DFT results

Th-Ru-Sn compound ThRu$_{2}$Sn$_{2}$ [I4/mmm, tetragonal] by DFT (r2SCAN) → density of states within about 0.2 eV of the Fermi level 0.455 states/eV per atom
HgPSe$_{2}$ [R$\bar{3}$m, rhombohedral], 1.5 GPa by PW91 → density of states within about 0.2 eV of the Fermi level 0.484 states/eV per atom, mean Fermi velocity 6.908 10⁵ m/s